DFT results

Ta2WO8 (Cm) was studied in PBEsol, where its mean bond length between the Ta site and its 2 nearest neighbours equals 1.902 Å.